DFT results

Task: estimate the DFT-r2SCAN result for ordered Ta₀.₅Nb₀.₅Ni₃ (Pmm2).
Answer: nearest-neighbour spacing d(Ni–Ni) 2.49 Å, shortest Nb–Ni bond length 2.53 Å and shortest Ta–Ni bond length 2.53 Å

Task: estimate the DFT-HSE06 result for Mn5S6 (P-31c).
Answer: calculated bandgap 0.00 eV

Q: What does r²SCAN+rVV10 shifted to the HSE06 gap give for FrYCdS₃ (Cmcm)?
A: The refractive index along the a axis at 589 nm is 2.30, the refractive index along the b axis at 589 nm is 2.21 and the refractive index along the c axis at 589 nm is 2.33.

Q: What does DFT-r2SCAN give for Sc4IrCu3 (P4/mmm)?
A: The g(EF) is 0.62 per eV per atom.

Q: What does DFT-r2SCAN give for Sr₂CaMoO₆ (P2₁/c)?
A: The C46 is 6.7 GPa.

Task: estimate the DFT-r2SCAN result for CsCl-type YIr.
Answer: C11 180 GPa, C12 115 GPa and C44 58.5 GPa

Task: estimate the r²SCAN + SOC result for ordered Cs₀.₅K₀.₅SnBi (P3m1).
Answer: valence-band spin-splitting energy 150 meV, conduction band spin-splitting energy 14 meV and conduction band spin splitting parameter αc 0.18 eV Å

Q: What does DFT-r2SCAN give for Ag₅Zn₈ (I4̄3m)?
A: The shortest Ag–Zn bond length is 2.63 Å.

Q: What does r²SCAN+U give for SrNi₂V₂O₈·2H₂O (C2/m)?
A: The shortest O–H bond length is 0.97 Å, the shortest V–O bond length is 1.68 Å, the shortest Ni–O bond length is 2.04 Å and the shortest Sr–O bond length is 2.57 Å.

Task: estimate the r²SCAN+U result for BaLa₄Cr₄TiO₁₅ (C2/c).
Answer: energy above hull (E_hull) 12 meV atom⁻¹ and density 6.61 g/cm^3

Task: estimate the r²SCAN+U result for Ca2CrSbO6 (P21/c).
Answer: electron DOS mass mde 1.1 m_e, 300 K effective density of conduction-band states NC 2.8e+19 cm⁻³, energy difference from the first conduction band to the next with the same spin 0.00 eV, energy separation to the opposite-spin conduction band minimum 0.49 eV, hole effective mass 2.6 m_e and hole DOS effective mass 2.9 m_e

Task: estimate the r²SCAN + SOC result for MgZrN2 (I41/amd).
Answer: spin-orbit split-off energy 0.063 eV, valence-band spin-splitting energy 0.00 meV, linear-in-k valence-band spin-splitting parameter 0.00 eV Å, conduction band spin-splitting energy 0.00 meV and conduction band spin splitting parameter αc 0.00 eV Å

Q: What does DFT-r2SCAN give for Y4AlSe2S (P2/m)?
A: The Y 4d electron count per atom (filled states) is 2.1, the band center ε_4d − EF of occupied Y states is -3.12 eV, the Al 3p electron count per atom (filled states) is 2.4, the band center ε_3p − EF of occupied Al states is -1.33 eV, the Se 4p electron count per atom (filled states) is 4.6 and the band center ε_4p − EF of occupied Se states is -4.76 eV.

Q: What does DFT-r2SCAN give for CaPd2Al3 (Cmcm)?
A: The CIELAB lightness L* is 76, the colour parameter a* is 1, the CIELAB b* is 4 and the CIE 1976 a,b chroma is 4.

Task: estimate the DFT-r2SCAN result for 119Sn Mössbauer spectroscopy of Sc₅Rh₆Sn (Cmmm).
Answer: δIS (Sn, rel. to CaSnO₃ or SnO₂) 1.33 mm/s, quadrupole splitting (QS) at the Sn site -0.11 mm/s, EFG Vzz (Sn) 1.29 ×10²¹ V/m² and Sn quadrupolar asymmetry parameter ηQ 0.65

Q: What does DFT-HSE06 give for NdSmO2Cl2 (P4mm) (remark: 4f levels left out)?
A: The calculated bandgap is 6.12 eV.

Task: estimate the r²SCAN + SOC result for Rb₂CuCl₇ (I4/mmm).
Answer: valence-band spin-splitting energy 0.00 meV, linear-in-k valence-band spin-splitting parameter 0.00 eV Å, conduction band spin-splitting energy 0.00 meV and conduction band spin splitting parameter αc 0.00 eV Å

Q: What does DFT-r2SCAN give for Pd₂AuAl (P4/mmm)?
A: The V/N is 15.1 Å^3/atom.

Q: What does DFT-r2SCAN give for V₅Ge₂As (I4/mcm)?
A: The shortest V–Ge bond length is 2.42 Å and the shortest V–As bond length is 2.58 Å.

Task: estimate the DFT-r2SCAN result for Ba2PtZn3Sn4 (P-4m2).
Answer: density 7.49 g/cm^3

Q: What does DFT-r2SCAN give for Mg4Pt2GaSi (P-6m2) (remark: metallic, and in good metals electrons carry most of the heat)?
A: The carrier thermal conductivity at 300 K according to the Wiedemann–Franz law is 97 W/m·K, the ratio of bulk to shear moduli (K/G) is 1.59, the longitudinal elastic wave velocity (vl) is 5.19 km s⁻¹, the transverse speed of sound is 3.04 km s⁻¹, the Debye velocity is 3.37 km s⁻¹, the TD is 388 K and the minimum phonon thermal conductivity is 0.94 W/m·K.

Task: estimate the DFT-r2SCAN result for 119Sn Mössbauer spectroscopy of Ir₄Zn₂InSn (P4/mmm).
Answer: δIS (Sn, rel. to CaSnO₃ or SnO₂) 0.99 mm/s, quadrupole splitting (QS) at the Sn site -0.02 mm/s, EFG Vzz (Sn) 0.26 ×10²¹ V/m² and Sn quadrupolar asymmetry parameter ηQ 0.00

Q: What does DFT-r2SCAN give for VGe2 (P6222)?
A: The magnetic moment is 0.14 Bohr magnetons per atom.

Q: What does DFT-r2SCAN give for Ba₃Si₄P₆ (P2₁/m)?
A: The Ba 5p electron count per atom (filled states) is 6.0, the occupied Ba 5p band centre relative to the VBM is -13.42 eV, the Si 3p electron count per atom (filled states) is 2.5, the P 3p electron count per atom (filled states) is 4.2 and the occupied P 3p band centre relative to the VBM is -2.46 eV.

Task: estimate the DFT-r2SCAN result for Li₃Pu₃TaS₈ (R3̄m).
Answer: local magnetic moment on Pu 4.78 μB and local magnetic moment on Ta 0.39 μB

Task: estimate the r²SCAN+rVV10 result for CuB₂C₈N₈ (copper(II) tetracyanidoborate) (C2/m).
Answer: V/N 14.7 Å^3/atom

Q: What does DFT-r2SCAN give for Bi₂ZnO₄ (C2/m)?
A: The modulus of rigidity is 29.6 GPa, the tensile modulus is 76.2 GPa, the Poisson's ratio is 0.29, the density is 8.62 g/cm^3, the inverse volume compressibility is 58.1 GPa and the A^U is 1.8.

Q: What does r²SCAN shifted to the HSE06 gap give for Ag₃Mg(AsO₄)₂ (P1)?
A: The refractive index extrapolated to infinite wavelength is 2.16, the optical dielectric constant is 4.65, the refractive index n (λ = 589 nm) is 1.63, the birefringence in the long-wavelength limit is 0.227, the Δn(589 nm) is 0.711 and the photon energy hν at the 1 per micron onset of direct absorption is 1.32 eV.

Task: estimate the DFT-r2SCAN result for Mn₆Ga₂CN (Fm3̄m).
Answer: modulus of rigidity 76.9 GPa, tensile modulus 191 GPa, Poisson's ratio 0.24, density 6.64 g/cm^3, inverse volume compressibility 122 GPa and A^U 0.12

Task: estimate the DFT-r2SCAN result for ScMg3Zr2 (C2/m).
Answer: Sc 3d electron count per atom (filled states) 2.0, band center ε_3d − EF of occupied Sc states -1.03 eV, Zr 4d electron count per atom (filled states) 3.3 and band center ε_4d − EF of occupied Zr states -1.29 eV

Q: What does r²SCAN+U give for PbCo₂(HPO₃)₃ (Cm)?
A: The EFG Vzz (Pb) is -7.43 ×10²¹ V/m² and the Pb quadrupolar asymmetry parameter ηQ is 0.07.

Task: estimate the DFT-r2SCAN result for EuAuP (P6₃/mmc).
Answer: average Bader volume of Eu 19.2 Å^3, average Bader volume of Au 24.4 Å^3 and average Bader volume of P 22.4 Å^3